Calculated properties

Formula & Symmetry & Case & Method & Result \\
\hline
Cs$_5$SbO$_5$ & Pna2$_1$, No. 33 & nonmagnetic calculation & r²SCAN & formation energy from the elements -1.5 eV atom⁻¹ \\
SrCa$_2$SnTe$_4$ & P4/mmm, No. 123 & - & r2SCAN+rVV10 & bulk modulus B 41 GPa \\